Relaxed structures from a DFT study of the C vacancy at the Si core of the Frank partial of vacancy type in SiC (P63mc)

They can include metastable forms and reference structures, such as a clean host or a free molecule. Learned potentials proposed many of the starting structures, and made any amorphous part.

The defect in the perfect supercell (C383Si384, charge -2), relaxed in r2SCAN:
767
Lattice="15.992 -20.1532 0 15.992 20.1532 0 0 0 12.3107" pbc="T T T"
Si 17.766 -17.627 0.018
C 17.779 -15.718 0.002
Si 15.997 -15.122 0.014
C 10.662 -13.229 0.007
C 15.994 -13.222 0.009
Si 14.218 -12.599 0.009
Si 19.546 -12.594 0.003
C 8.883 -10.703 0
C 14.214 -10.7 0.005
C 19.546 -10.696 0.003
Si 10.66 -10.079 0.002
Si 15.991 -10.079 0.004
Si 21.322 -10.077 0.001
C 10.659 -8.19 -0.001
C 15.99 -8.187 0.002
C 21.322 -8.187 0.002
Si 12.435 -7.559 0
Si 17.767 -7.558 0.002
Si 23.1 -7.558 0.001
C 12.435 -5.663 -0.001
C 17.767 -5.662 0.002
C 23.098 -5.664 0.002
Si 15.99 -5.04 0.001
Si 21.323 -5.039 0.003
Si 26.657 -5.04 0.001
C 15.99 -3.151 0
C 21.322 -3.151 0.004
C 26.652 -3.156 0.005
Si 19.547 -2.521 0.002
Si 24.882 -2.521 0.005
C 19.546 -0.626 0.002
C 24.877 -0.627 0.007
Si 15.991 -0.003 -0.001
Si 21.326 -0.003 0.004
Si 26.666 -0.009 0.014
C 15.992 1.885 0
C 21.324 1.886 0.005
C 26.659 1.884 0.015
Si 17.77 2.516 0.002
Si 23.105 2.515 0.008
Si 28.45 2.505 0.025
C 17.77 4.41 0.001
C 23.101 4.411 0.007
C 28.433 4.409 0.016
Si 15.993 5.034 -0.001
Si 21.326 5.034 0.004
Si 26.662 5.031 0.011
C 21.323 6.923 0.001
Si 8.883 7.556 -0.001
Si 19.547 7.554 -0.001
Si 24.879 7.554 0.004
C 8.883 9.45 0
Si 10.66 10.073 -0.001
C 10.659 11.959 -0.001
Si 14.223 17.629 0.003
C 16.034 -18.283 0.08
C 30.26 -0.664 0.078
Si 0.324 -0.178 0.565
Si 2.601 0.075 1.387
Si 16.813 17.658 1.422
Si 18.663 -15.111 1.54
C 13.324 -13.222 1.548
C 18.661 -13.216 1.544
Si 11.551 -12.597 1.545
Si 16.881 -12.596 1.546
C 11.547 -10.7 1.542
C 16.88 -10.697 1.544
C 22.211 -10.698 1.54
Si 7.994 -10.078 1.538
Si 13.325 -10.079 1.542
Si 18.657 -10.077 1.542
C 7.993 -8.19 1.536
C 13.324 -8.188 1.54
C 18.656 -8.186 1.541
C 23.987 -8.189 1.54
Si 9.769 -7.558 1.537
Si 15.101 -7.558 1.541
Si 20.434 -7.557 1.541
Si 25.766 -7.558 1.539
C 9.769 -5.663 1.535
C 15.101 -5.663 1.54
C 20.433 -5.662 1.541
C 25.764 -5.666 1.54
Si 7.988 -5.037 1.531
Si 13.323 -5.04 1.538
Si 18.657 -5.04 1.541
Si 23.99 -5.039 1.541
C 13.324 -3.151 1.537
C 18.656 -3.151 1.541
C 23.987 -3.152 1.544
C 29.313 -3.169 1.544
C 2.645 -3.149 1.499
C 7.992 -3.15 1.529
Si 6.207 -2.515 1.522
Si 11.545 -2.52 1.534
Si 16.88 -2.521 1.539
Si 22.214 -2.52 1.543
Si 27.549 -2.52 1.543
C 6.222 -0.621 1.522
C 11.549 -0.626 1.534
C 16.88 -0.626 1.539
C 22.211 -0.626 1.544
Si 7.99 0 1.53
Si 13.324 -0.003 1.536
Si 18.658 -0.003 1.541
Si 23.993 -0.004 1.546
Si 29.333 -0.023 1.55
C 7.999 1.89 1.533
C 13.327 1.885 1.537
C 18.659 1.885 1.541
C 23.99 1.886 1.548
C 2.709 1.967 1.542
Si 4.455 2.545 1.536
Si 9.771 2.517 1.535
Si 15.103 2.516 1.538
Si 20.438 2.516 1.543
C 4.462 4.441 1.538
C 9.775 4.413 1.537
C 15.104 4.41 1.538
C 20.436 4.41 1.542
C 25.767 4.411 1.55
Si 7.996 5.037 1.537
Si 13.326 5.034 1.537
Si 18.659 5.034 1.54
Si 23.993 5.034 1.546
C 7.997 6.927 1.539
C 13.326 6.921 1.537
C 18.658 6.921 1.538
C 23.988 6.924 1.543
Si 6.218 7.559 1.54
Si 11.549 7.554 1.537
Si 16.881 7.554 1.537
Si 22.213 7.555 1.54
C 11.548 9.446 1.538
C 16.88 9.445 1.535
C 22.21 9.449 1.537
Si 7.996 10.076 1.539
Si 13.325 10.071 1.536
Si 18.656 10.074 1.535
C 13.323 11.954 1.536
C 18.655 11.957 1.531
Si 15.1 12.588 1.532
Si 20.429 12.599 1.53
C 15.096 14.469 1.525
C 20.426 14.488 1.525
Si 13.327 15.11 1.537
Si 18.639 15.129 1.514
Si 15.123 -17.628 1.555
C 15.1 -15.719 1.555
Si 13.331 -15.116 1.553
C 27.53 -0.627 1.556
C 29.326 1.883 1.562
Si 25.774 2.513 1.551
Si 3.512 -2.5 3.028
C 3.488 -0.608 3.002
Si 5.284 0.004 3.035
Si 31.891 0.073 2.964
C 15.974 17.003 3.043
C 15.972 -18.186 3.129
Si 17.764 -17.619 3.074
C 17.77 -15.718 3.082
Si 15.987 -15.113 3.092
C 10.66 -13.227 3.085
C 15.991 -13.217 3.088
C 21.326 -13.218 3.082
Si 14.215 -12.595 3.086
Si 19.546 -12.593 3.082
C 8.883 -10.702 3.078
C 14.213 -10.697 3.083
C 19.546 -10.696 3.082
Si 10.659 -10.077 3.079
Si 15.991 -10.078 3.082
Si 21.322 -10.076 3.08
C 10.658 -8.188 3.077
C 15.99 -8.187 3.08
C 21.322 -8.187 3.08
Si 7.101 -7.554 3.072
Si 12.435 -7.558 3.078
Si 17.767 -7.558 3.08
Si 23.1 -7.557 3.079
C 7.099 -5.66 3.069
C 12.435 -5.663 3.077
C 17.767 -5.662 3.08
C 23.099 -5.663 3.08
Si 5.315 -5.029 3.061
Si 10.655 -5.039 3.074
Si 15.99 -5.04 3.079
Si 21.323 -5.039 3.08
Si 26.656 -5.039 3.079
C 10.657 -3.151 3.072
C 15.99 -3.151 3.078
C 21.322 -3.151 3.081
C 26.65 -3.153 3.084
C 5.309 -3.142 3.055
Si 8.876 -2.519 3.068
Si 14.213 -2.521 3.076
Si 19.547 -2.521 3.08
Si 24.88 -2.52 3.084
C 8.883 -0.624 3.068
C 14.215 -0.626 3.075
C 19.546 -0.626 3.08
C 24.871 -0.626 3.088
C 30.134 -0.626 3.129
Si 10.656 -0.003 3.072
Si 15.992 -0.003 3.077
Si 21.326 -0.003 3.083
Si 26.655 -0.005 3.091
C 5.333 1.895 3.071
C 10.662 1.886 3.074
C 15.993 1.885 3.078
C 21.325 1.886 3.083
C 26.654 1.887 3.093
Si 7.103 2.517 3.073
Si 12.437 2.516 3.075
Si 17.77 2.516 3.079
Si 23.105 2.515 3.086
Si 28.441 2.513 3.093
C 7.111 4.415 3.077
C 12.439 4.41 3.076
C 17.77 4.41 3.079
C 23.101 4.411 3.085
C 28.431 4.416 3.093
Si 5.334 5.045 3.077
Si 10.661 5.035 3.076
Si 15.993 5.034 3.077
Si 21.326 5.035 3.082
Si 26.659 5.033 3.089
C 10.661 6.923 3.077
C 15.992 6.921 3.076
C 21.323 6.923 3.079
Si 8.883 7.556 3.078
Si 14.215 7.554 3.076
Si 19.547 7.555 3.077
Si 24.878 7.555 3.081
C 14.215 9.446 3.075
C 19.545 9.448 3.074
C 8.884 9.451 3.078
Si 10.661 10.074 3.077
Si 15.992 10.074 3.073
Si 21.321 10.076 3.074
C 10.659 11.96 3.077
C 15.99 11.956 3.071
C 21.319 11.963 3.071
Si 12.438 12.593 3.075
Si 17.764 12.601 3.066
C 12.434 14.481 3.077
C 17.761 14.491 3.059
Si 15.984 15.129 3.052
Si 14.207 17.646 3.078
C 0.856 -0.608 4.541
Si 15.1 -17.613 4.647
C 15.095 -15.715 4.644
Si 13.325 -15.112 4.634
Si 18.654 -15.113 4.619
C 13.323 -13.22 4.626
C 18.659 -13.22 4.623
Si 11.549 -12.596 4.623
Si 16.88 -12.595 4.625
C 11.547 -10.699 4.619
C 16.88 -10.697 4.623
C 22.212 -10.698 4.619
Si 7.994 -10.077 4.615
Si 13.325 -10.078 4.621
Si 18.657 -10.077 4.621
C 7.992 -8.188 4.612
C 13.324 -8.188 4.618
C 18.656 -8.186 4.619
C 23.987 -8.189 4.618
Si 9.768 -7.557 4.615
Si 15.101 -7.558 4.619
Si 20.433 -7.557 4.619
Si 25.766 -7.558 4.617
C 9.767 -5.662 4.612
C 15.101 -5.663 4.617
C 20.433 -5.662 4.619
C 25.763 -5.665 4.618
Si 7.985 -5.035 4.608
Si 13.323 -5.04 4.615
Si 18.657 -5.04 4.619
Si 23.99 -5.039 4.62
C 13.324 -3.151 4.614
C 18.656 -3.151 4.619
C 23.986 -3.151 4.623
C 29.31 -3.155 4.62
C 2.65 -3.143 4.586
C 7.984 -3.147 4.604
Si 6.197 -2.514 4.594
Si 11.545 -2.52 4.611
Si 16.88 -2.521 4.617
Si 22.213 -2.52 4.621
Si 27.541 -2.518 4.625
C 6.194 -0.62 4.586
C 11.549 -0.626 4.61
C 16.881 -0.626 4.616
C 22.21 -0.626 4.623
C 27.519 -0.624 4.643
Si 2.629 0.004 4.56
Si 7.976 -0.002 4.6
Si 13.324 -0.003 4.613
Si 18.659 -0.003 4.619
Si 23.991 -0.004 4.627
Si 29.301 0 4.645
C 2.66 1.897 4.611
C 7.995 1.887 4.611
C 13.327 1.885 4.614
C 18.659 1.885 4.619
C 23.99 1.886 4.627
C 29.313 1.895 4.644
Si 4.433 2.519 4.607
Si 9.769 2.516 4.613
Si 15.103 2.516 4.616
Si 20.438 2.516 4.622
Si 25.772 2.515 4.631
C 4.443 4.419 4.614
C 9.774 4.412 4.615
C 15.104 4.41 4.616
C 20.436 4.411 4.62
C 25.766 4.412 4.629
Si 7.995 5.036 4.615
Si 13.326 5.034 4.615
Si 18.659 5.035 4.618
Si 23.992 5.034 4.624
C 7.997 6.926 4.617
C 13.327 6.922 4.615
C 18.658 6.922 4.615
C 23.988 6.924 4.621
Si 6.219 7.559 4.619
Si 11.55 7.555 4.615
Si 16.881 7.554 4.614
Si 22.212 7.556 4.617
C 11.55 9.448 4.615
C 16.881 9.446 4.612
C 22.21 9.45 4.614
Si 7.996 10.076 4.617
Si 13.327 10.074 4.614
Si 18.656 10.077 4.611
C 13.326 11.958 4.613
C 18.654 11.963 4.607
Si 15.103 12.598 4.608
Si 20.428 12.601 4.607
C 15.1 14.486 4.602
C 20.426 14.493 4.603
Si 13.326 15.116 4.613
Si 18.645 15.126 4.595
Si 16.859 17.653 4.565
C 7.101 -5.662 6.147
Si 5.32 -5.034 6.142
C 10.656 -3.15 6.148
C 5.32 -3.148 6.137
Si 3.534 -2.512 6.127
Si 8.873 -2.519 6.143
C 3.533 -0.619 6.116
C 8.877 -0.625 6.139
Si 5.309 -0.001 6.131
Si 10.654 -0.003 6.146
Si 31.978 -0.001 6.132
C 5.327 1.89 6.147
Si 7.1 2.516 6.149
Si 15.992 10.075 6.15
C 15.991 11.959 6.146
C 21.32 11.964 6.148
Si 17.766 12.6 6.145
C 17.765 14.491 6.139
Si 15.988 15.123 6.136
C 15.99 17.009 6.13
C 15.99 -18.261 6.176
Si 17.766 -17.637 6.156
C 17.768 -15.735 6.159
Si 15.99 -15.115 6.174
C 10.661 -13.228 6.163
C 15.994 -13.221 6.168
C 21.324 -13.225 6.157
Si 14.216 -12.598 6.165
Si 19.545 -12.596 6.16
C 8.883 -10.702 6.155
C 14.214 -10.7 6.16
C 19.546 -10.698 6.16
Si 10.66 -10.079 6.157
Si 15.991 -10.079 6.161
Si 21.322 -10.077 6.158
C 10.658 -8.188 6.154
C 15.99 -8.188 6.158
C 21.322 -8.187 6.157
Si 7.102 -7.556 6.15
Si 12.435 -7.558 6.156
Si 17.767 -7.558 6.158
Si 23.099 -7.557 6.157
C 12.434 -5.663 6.154
C 17.767 -5.662 6.157
C 23.098 -5.663 6.158
Si 10.655 -5.039 6.151
Si 15.99 -5.04 6.156
Si 21.323 -5.039 6.158
Si 26.655 -5.039 6.158
C 15.99 -3.151 6.155
C 21.322 -3.151 6.16
C 26.65 -3.153 6.164
Si 14.213 -2.521 6.153
Si 19.546 -2.521 6.158
Si 24.878 -2.52 6.164
C 14.215 -0.627 6.152
C 19.546 -0.626 6.159
C 24.871 -0.626 6.171
C 30.2 -0.625 6.175
Si 15.992 -0.003 6.154
Si 21.326 -0.003 6.162
Si 26.652 -0.004 6.178
C 10.661 1.886 6.151
C 15.993 1.885 6.155
C 21.325 1.886 6.162
C 26.653 1.887 6.175
Si 12.436 2.516 6.152
Si 17.77 2.516 6.157
Si 23.106 2.516 6.166
Si 28.436 2.515 6.18
C 7.107 4.413 6.153
C 12.439 4.41 6.153
C 17.77 4.41 6.156
C 23.101 4.411 6.163
C 28.429 4.414 6.175
Si 5.327 5.036 6.154
Si 10.66 5.035 6.153
Si 15.993 5.034 6.154
Si 21.326 5.035 6.16
Si 26.657 5.033 6.169
C 10.662 6.923 6.154
C 15.992 6.921 6.153
C 21.323 6.923 6.156
Si 8.884 7.556 6.155
Si 14.216 7.554 6.153
Si 19.547 7.555 6.154
Si 24.878 7.555 6.16
C 14.215 9.447 6.152
C 19.545 9.449 6.15
C 8.885 9.451 6.155
Si 10.662 10.075 6.154
Si 21.321 10.076 6.151
C 10.66 11.961 6.155
Si 12.439 12.595 6.152
C 12.435 14.485 6.153
Si 14.213 17.636 6.154
Si 15.117 -17.652 7.73
C 15.108 -15.747 7.714
Si 13.333 -15.126 7.713
Si 18.655 -15.121 7.7
C 13.328 -13.23 7.705
C 18.659 -13.226 7.699
Si 11.553 -12.601 7.701
Si 16.881 -12.599 7.705
C 11.549 -10.703 7.697
C 16.881 -10.7 7.701
C 22.211 -10.7 7.695
Si 7.995 -10.079 7.693
Si 13.326 -10.08 7.699
Si 18.657 -10.078 7.698
C 7.993 -8.19 7.69
C 13.324 -8.189 7.696
C 18.656 -8.187 7.697
C 23.987 -8.19 7.695
Si 9.769 -7.558 7.692
Si 15.101 -7.559 7.696
Si 20.433 -7.557 7.696
Si 25.765 -7.558 7.694
C 9.769 -5.663 7.69
C 15.101 -5.663 7.695
C 20.432 -5.662 7.697
C 25.762 -5.666 7.696
Si 7.989 -5.038 7.686
Si 13.323 -5.04 7.693
Si 18.656 -5.04 7.696
Si 23.989 -5.039 7.697
C 2.661 -3.152 7.674
C 7.99 -3.15 7.683
C 13.324 -3.151 7.691
C 18.656 -3.151 7.696
C 23.986 -3.152 7.701
C 29.318 -3.154 7.697
Si 6.207 -2.517 7.678
Si 11.545 -2.521 7.687
Si 16.88 -2.521 7.694
Si 22.213 -2.52 7.699
Si 27.547 -2.521 7.703
C 0.881 -0.624 7.692
C 6.214 -0.623 7.67
C 11.549 -0.626 7.685
C 16.88 -0.626 7.694
C 22.211 -0.626 7.702
C 27.548 -0.627 7.713
Si 2.656 -0.006 7.677
Si 7.987 -0.002 7.68
Si 13.325 -0.003 7.689
Si 18.658 -0.003 7.697
Si 23.993 -0.003 7.709
Si 29.337 -0.009 7.729
C 2.665 1.888 7.694
C 7.995 1.888 7.687
C 13.327 1.885 7.691
C 18.658 1.885 7.696
C 23.991 1.886 7.707
C 29.325 1.883 7.72
Si 4.437 2.515 7.691
Si 9.769 2.516 7.689
Si 15.104 2.516 7.693
Si 20.437 2.516 7.699
Si 25.775 2.514 7.714
C 4.443 4.415 7.694
C 9.774 4.412 7.691
C 15.104 4.41 7.693
C 20.435 4.411 7.698
C 25.767 4.411 7.708
Si 7.994 5.035 7.692
Si 13.327 5.034 7.692
Si 18.659 5.034 7.695
Si 23.993 5.034 7.703
C 7.997 6.925 7.693
C 13.327 6.921 7.691
C 18.658 6.921 7.693
C 23.989 6.924 7.699
Si 6.218 7.556 7.695
Si 11.55 7.555 7.692
Si 16.881 7.553 7.691
Si 22.213 7.555 7.695
C 11.55 9.448 7.693
C 16.881 9.444 7.688
C 22.21 9.449 7.691
Si 7.996 10.075 7.694
Si 13.327 10.073 7.691
Si 18.657 10.075 7.688
C 13.326 11.958 7.69
C 18.656 11.96 7.684
Si 15.104 12.595 7.684
Si 20.43 12.597 7.686
C 15.102 14.485 7.678
C 20.431 14.489 7.683
Si 13.328 15.114 7.691
Si 18.65 15.118 7.68
Si 16.873 17.638 7.679
Si 17.773 -17.647 9.25
C 17.774 -15.742 9.239
C 10.664 -13.231 9.241
C 15.994 -13.232 9.244
C 21.325 -13.225 9.233
Si 14.218 -12.603 9.244
Si 19.546 -12.596 9.236
C 8.884 -10.704 9.233
C 14.215 -10.703 9.238
C 19.547 -10.698 9.236
Si 10.661 -10.081 9.235
Si 15.992 -10.079 9.238
Si 21.322 -10.077 9.234
C 10.659 -8.19 9.232
C 15.99 -8.188 9.235
C 21.322 -8.187 9.234
Si 7.104 -7.558 9.228
Si 12.435 -7.559 9.234
Si 17.767 -7.558 9.235
Si 23.099 -7.558 9.234
C 7.105 -5.664 9.225
C 12.435 -5.664 9.232
C 17.767 -5.662 9.235
C 23.098 -5.664 9.236
Si 5.324 -5.037 9.223
Si 10.657 -5.04 9.229
Si 15.99 -5.04 9.234
Si 21.323 -5.04 9.236
Si 26.655 -5.039 9.234
C 5.329 -3.151 9.218
C 10.659 -3.152 9.226
C 15.99 -3.151 9.233
C 21.321 -3.151 9.237
C 26.652 -3.153 9.239
Si 3.543 -2.517 9.22
Si 8.879 -2.519 9.222
Si 14.212 -2.521 9.23
Si 19.546 -2.521 9.236
Si 24.882 -2.52 9.24
C 3.561 -0.624 9.206
C 8.889 -0.625 9.216
C 14.214 -0.626 9.229
C 19.545 -0.626 9.236
C 24.885 -0.626 9.246
Si 5.327 -0.003 9.216
Si 10.66 -0.003 9.223
Si 15.991 -0.003 9.232
Si 21.325 -0.003 9.239
C 5.333 1.889 9.227
C 10.663 1.886 9.227
C 15.993 1.885 9.232
C 21.324 1.886 9.239
Si 7.104 2.517 9.228
Si 12.438 2.516 9.229
Si 17.77 2.516 9.235
Si 23.105 2.516 9.243
C 7.11 4.414 9.23
C 12.44 4.41 9.23
C 17.77 4.41 9.234
C 23.101 4.411 9.241
Si 5.329 5.035 9.233
Si 10.661 5.035 9.23
Si 15.993 5.034 9.232
Si 21.326 5.034 9.237
Si 26.663 5.029 9.247
C 10.662 6.923 9.23
C 15.992 6.92 9.23
C 21.323 6.923 9.234
Si 8.884 7.556 9.232
Si 14.215 7.553 9.23
Si 19.547 7.554 9.231
Si 24.88 7.553 9.237
C 14.214 9.444 9.229
C 19.546 9.447 9.227
C 8.884 9.45 9.232
Si 10.661 10.073 9.232
Si 15.993 10.069 9.226
Si 21.322 10.074 9.229
C 15.992 11.95 9.22
C 10.659 11.959 9.232
C 21.321 11.96 9.225
Si 12.438 12.592 9.229
Si 17.767 12.593 9.224
C 12.433 14.482 9.227
C 17.767 14.482 9.219
Si 15.988 15.11 9.221
C 15.992 16.989 9.213
Si 14.222 17.628 9.242
C 16.004 -18.281 9.269
Si 15.994 -15.133 9.255
C 30.222 -0.635 9.266
Si 0.028 -0.027 9.312
Si 26.677 -0.007 9.26
C 26.664 1.884 9.253
Si 28.455 2.501 9.269
C 28.436 4.404 9.253
C 6.241 -0.622 10.745
C 15.091 14.451 10.742
Si 15.148 -17.692 10.849
C 15.113 -15.76 10.795
Si 13.342 -15.133 10.79
Si 18.659 -15.115 10.778
C 13.33 -13.233 10.782
C 18.661 -13.22 10.774
Si 11.555 -12.603 10.779
Si 16.881 -12.598 10.78
C 11.55 -10.704 10.775
C 16.881 -10.699 10.776
C 22.212 -10.698 10.772
Si 7.995 -10.079 10.771
Si 13.326 -10.081 10.776
Si 18.657 -10.078 10.775
C 7.994 -8.191 10.768
C 13.324 -8.189 10.773
C 18.656 -8.187 10.774
C 23.987 -8.19 10.773
Si 9.769 -7.559 10.77
Si 15.101 -7.559 10.774
Si 20.433 -7.558 10.774
Si 25.766 -7.559 10.771
C 9.771 -5.664 10.768
C 15.101 -5.663 10.773
C 20.433 -5.663 10.774
C 25.763 -5.666 10.773
Si 7.991 -5.039 10.765
Si 13.323 -5.04 10.771
Si 18.656 -5.04 10.774
Si 23.99 -5.04 10.774
C 2.67 -3.167 10.756
C 7.997 -3.152 10.761
C 13.324 -3.152 10.769
C 18.656 -3.151 10.774
C 23.987 -3.152 10.777
C 29.313 -3.166 10.77
Si 6.215 -2.516 10.758
Si 11.546 -2.521 10.766
Si 16.879 -2.521 10.772
Si 22.214 -2.521 10.776
Si 27.553 -2.521 10.78
C 0.923 -0.665 10.834
C 11.549 -0.626 10.765
C 16.88 -0.626 10.772
C 22.212 -0.626 10.777
C 27.568 -0.629 10.796
Si 2.657 -0.022 10.767
Si 8.001 -0.001 10.755
Si 13.324 -0.003 10.768
Si 18.658 -0.003 10.774
Si 23.995 -0.004 10.781
Si 29.394 -0.026 10.85
C 2.671 1.885 10.781
C 8.002 1.889 10.764
C 13.327 1.885 10.769
C 18.658 1.885 10.774
C 23.991 1.886 10.782
C 29.342 1.871 10.808
Si 4.438 2.515 10.773
Si 9.773 2.518 10.766
Si 15.103 2.516 10.771
Si 20.437 2.516 10.777
Si 25.776 2.512 10.788
C 4.447 4.418 10.773
C 9.776 4.413 10.768
C 15.104 4.41 10.771
C 20.435 4.41 10.776
C 25.767 4.41 10.784
Si 7.997 5.037 10.769
Si 13.327 5.034 10.77
Si 18.659 5.034 10.773
Si 23.994 5.033 10.78
C 7.998 6.927 10.77
C 13.326 6.921 10.769
C 18.658 6.921 10.771
C 23.989 6.923 10.776
Si 6.219 7.559 10.771
Si 11.548 7.553 10.77
Si 16.881 7.553 10.769
Si 22.213 7.555 10.773
C 11.547 9.445 10.77
C 16.88 9.444 10.767
C 22.21 9.449 10.769
Si 7.996 10.076 10.772
Si 13.324 10.068 10.769
Si 18.657 10.072 10.766
C 13.32 11.949 10.767
C 18.657 11.954 10.762
Si 15.098 12.579 10.756
Si 20.432 12.594 10.764
C 20.434 14.482 10.76
Si 13.328 15.107 10.766
Si 18.654 15.112 10.761
Si 16.877 17.631 10.767
C 15.956 16.904 12.24
C 21.327 -13.218 12.309
Si 7.103 -7.558 12.306
C 7.105 -5.666 12.303
Si 5.324 -5.037 12.299
Si 10.656 -5.04 12.307
C 5.333 -3.154 12.293
C 10.659 -3.151 12.305
Si 3.55 -2.506 12.291
Si 8.879 -2.519 12.302
Si 14.212 -2.521 12.309
C 3.622 -0.625 12.257
C 8.886 -0.624 12.301
C 14.214 -0.626 12.308
Si 5.348 0.003 12.286
Si 10.658 -0.002 12.305
C 5.344 1.898 12.305
C 10.663 1.887 12.306
Si 7.109 2.521 12.303
Si 12.437 2.516 12.308
C 7.115 4.418 12.307
C 12.44 4.41 12.309
Si 5.335 5.045 12.308
Si 10.661 5.035 12.308
C 10.661 6.923 12.309
C 15.992 6.92 12.309
Si 14.215 7.553 12.309
C 14.213 9.443 12.308
C 19.545 9.447 12.307
Si 15.991 10.07 12.306
Si 21.321 10.074 12.308
C 15.989 11.951 12.301
C 21.321 11.96 12.305
Si 12.438 12.591 12.307
Si 17.767 12.589 12.3
C 12.435 14.48 12.307
C 17.765 14.469 12.292
Si 15.978 15.077 12.28
